| formula | theory | remark | result |
|---|---|---|---|
| Zn0.4375Cd0.5625Se/Zn0.125Cd0.25Mg0.625S0.5Se0.125Te0.375 on InP(001) | HSE06 + SOC | - | conduction band lineup (Zn₀.₁₂₅Cd₀.₂₅Mg₀.₆₂₅S₀.₅Se₀.₁₂₅Te₀.₃₇₅ measured from Zn₀.₄₃₇₅Cd₀.₅₆₂₅Se) 0.702 eV; valence band lineup (Zn₀.₄₃₇₅Cd₀.₅₆₂₅Se measured from Zn₀.₁₂₅Cd₀.₂₅Mg₀.₆₂₅S₀.₅Se₀.₁₂₅Te₀.₃₇₅) -0.209 eV; theoretical energy gap of Zn₀.₄₃₇₅Cd₀.₅₆₂₅Se 1.68 eV; theoretical energy gap of Zn₀.₁₂₅Cd₀.₂₅Mg₀.₆₂₅S₀.₅Se₀.₁₂₅Te₀.₃₇₅ 2.18 eV |
| Co₂MnGe(100)/CaZrO₃(010) stack | r2SCAN+rVV10 | this method failed a lab check: work of separation | work of interfacial separation 2.20 J m-2 |
| Fd-3m LuIr2(111) on P-3m1 ZrSe2(0001) | r2SCAN+rVV10 | this method failed a lab check: work of separation | work of interfacial separation 1.52 J m-2 |
| RuGe(110) grown on Si(110) | r2SCAN+rVV10 with HSE06 band edges | - | valence band lineup (RuGe measured from Si) 0.354 eV; conduction band lineup (RuGe measured from Si) -0.212 eV |
| In(101)/LuMg(111) stack, fit 3 | r2SCAN+rVV10 | - | work of interfacial separation 2.35 J m-2; shortest distance across the interface 3.02 angstrom; work function of In minus that of LuMg 0.972 eV |
| SrMg₂Sb₂(0001) grown on Bi₂Se₃(0001), fit 2 | r2SCAN+rVV10 with HSE06 band edges | - | valence band lineup (SrMg₂Sb₂ measured from Bi₂Se₃) 1.26 eV; conduction band lineup (SrMg₂Sb₂ measured from Bi₂Se₃) 2.33 eV |
| Pd(111)/Mn₅Ge₃(0001) stack | r2SCAN+rVV10 | - | work of interfacial separation 3.72 J m-2; shortest distance across the interface 2.46 angstrom; work function of Pd minus that of Mn₅Ge₃ 0.891 eV |
| Mo₀.₅W₀.₅S₂/MgAl₂S₄ bilayer | r2SCAN+rVV10 with HSE06 band edges | - | conduction band lineup (Mo₀.₅W₀.₅S₂ measured from MgAl₂S₄) -1.05 eV |
| BeS(110)/ZnO(101̄0) stack | r2SCAN+rVV10 | - | work of interfacial separation 0.972 J m-2; shortest distance across the interface 1.53 angstrom; interface dipole 0.537 eV |
| manganese in copper at 750 K | r2SCAN meta-GGA | - | ΔG_seg (bulk → GB) -0.238 eV; solute segregation energy at the strongest trapping site -0.346 eV; volume change per dissolved impurity atom 3.48 Å^3 |
| RbAu(110) grown on Pb₃O₄(100) | r2SCAN+rVV10 with HSE06 band edges | - | valence band lineup (RbAu measured from Pb₃O₄) 1.92 eV; conduction band lineup (RbAu measured from Pb₃O₄) 0.354 eV |
| Mg(101̄1)/MgB₇(010) stack | r2SCAN+rVV10 | this method failed a lab check: work of separation | work of interfacial separation 2.13 J m-2 |